Calculated properties

wurtzite AlN (space group P63mc), C on N's site next to Zn on Al's site, charge -1, spin 1/2, about C3v symmetry, nucleus: Al with 4 N at 1.85 to 1.90 Å, 3.74 Å from the atom with the most spin, mean of 6 alike / r2SCAN on HSE06 geometries (remark: the isotropic part lacks core polarization) / isotropic ²⁷Al HFCC -1.38 MHz / axial part b of the aluminum-27 hyperfine interaction (A∥ = A_iso + 2b) 0.32 MHz
α-Al2O3 (space group R-3c), La on Al's site next to a vacancy of O, charge -1, spin 1/2, about C1 symmetry, nucleus: Al with 5 O at 1.85 to 2.08 Å, 2.85 Å from the atom with the most spin / DD-PBE0 on HSE06 geometries (remark: the isotropic part lacks core polarization) / isotropic ²⁷Al HFCC 233 MHz / axial part b of the aluminum-27 hyperfine interaction (A∥ = A_iso + 2b) 9.52 MHz